DFT results

* YNi4As2 (P42/mnm): r²SCAN formation energy per atom -0.65 eV per atom